DFT results

AgMgZn$_{2}$ in I$\bar{4}$m2
functional: HSE06
remark: doubtful: it includes the strain energy of another functional's geometry
formation energy from the elements: -0.07 eV/atom

Cd$_{2}$HgMgO$_{4}$ in Cmmm
functional: HSE06
highest Gamma-point phonon wavenumber of the calculated cell: 494.9 cm⁻¹

Cd2Mg3ZnS2Se4 in P1
functional: PET-MAD-S 1.6+D3(BJ) (machine-learned potential)
mean atomic volume: 24.8 Å^3/atom

AgCuRb$_{2}$Se$_{4}$Zn$_{2}$ in C2/m
functional: LDA
highest Gamma-point phonon wavenumber of the calculated cell: 322.5 cm⁻¹

BiBr$_{6}$CsSr in P312, +1.6% biaxial strain in the (11-20) plane
functional: PET-OMat-S+D3(BJ) (machine-learned potential)
mean atomic volume: 43.3 Å^3/atom

AgAl$_{4}$Cu in P4/mmm
functional: MACE-MPA-0 (machine-learned potential)
min. optical phonon freq. at Γ (imag. as negative): 110.4 cm⁻¹

Al$_{4}$CuRh$_{3}$ in P4/mmm
functional: BLYP
remark: doubtful: it includes the strain energy of another functional's geometry
formation energy from the elements: -0.84 eV/atom

Pd5PtGe3 in Amm2
functional: GGA-PBEsol
formation energy from the elements: -0.56 eV/atom

CaHg$_{3}$La$_{2}$ in P4/mmm
functional: LDA
density of electronic states g(E) within roughly 0.2 eV on either side of the Fermi level: 1.010 states/eV per atom

CsKPdSi2 in P-6m2
functional: GGA-PBEsol
remark: doubtful
m$_{h}$* (harmonic average over directions): 0.688 m_0

Lu$_{6}$N$_{3}$OS$_{2}$ in C2/m
functional: HSE06
density of electronic states g(E) within roughly 0.4 eV on either side of the Fermi level: 0.219 states/eV per atom

GaLi$_{2}$O$_{4}$Rh in P2/m
functional: HSE06
K$_{0}$: 140 GPa

AlAuZr in F$\bar{4}$3m
functional: GGA-PBEsol
formation energy from the elements: -0.59 eV/atom

As$_{4}$Ga$_{3}$In$_{4}$P$_{3}$ in R3m
functional: r²SCAN
formation energy from the elements: -0.39 eV/atom

ZrSn2 in Cmcm
functional: GGA-PBEsol
formation energy from the elements: -0.50 eV/atom

Al3GaPAs2Sb in P1
functional: GFN1-xTB (tight binding)
mean atomic volume: 22.9 Å^3/atom

Ge5SiN8 in F-43m, -0.75% biaxial strain in the (111) plane
functional: LDA
calculated E$_{gap}$: 1.91 eV

Y4Te3Se5 in Fmm2
functional: r2SCAN+SOC
mean atomic volume: 25.4 Å^3/atom

Ba$_{2}$Cl$_{2}$O$_{2}$Zn in C2/m
functional: r²SCAN
D$_{calc}$: 4.510 g/cm³
average nearest-neighbour interatomic distance: 2.411 Å
lattice parameter along the a axis: 11.62 Å
cell parameter along the b axis: 4.163 Å
unit-cell edge length c: 7.863 Å
cell angle beta (conventional cell): 121.0 degrees

RbNS3 in R3m
functional: HSE06
remark: doubtful: it relaxed to a cell whose proportions differ from the given one's by over 8%
calculated direct gap E$_{g}$,dir: 0.623 eV

BaSrPt2Ga2Sn4 in Amm2
functional: rMS-RPBEl
density of electronic states g(E) within roughly 0.2 eV on either side of the Fermi level: 0.323 states/eV per atom

CaF$_{6}$Re in R$\bar{3}$, -2% biaxial strain in the (11-20) plane
functional: GGA-PBEsol
magnetic moment: 0.38 μB/atom

Ge$_{2}$PbPt$_{3}$Ti$_{3}$ in I$\bar{4}$m2
functional: PET-OMAD-S (machine-learned potential)
remark: without LO-TO splitting
highest-frequency Γ mode without LO–TO splitting: 277 cm⁻¹

Mg3CdSSeTe2 in Cm
functional: r²SCAN
shortest Mg–X distance (X in the first shell): 2.480 Å
d$_{max}$ from Mg to its first coordination shell: 2.766 Å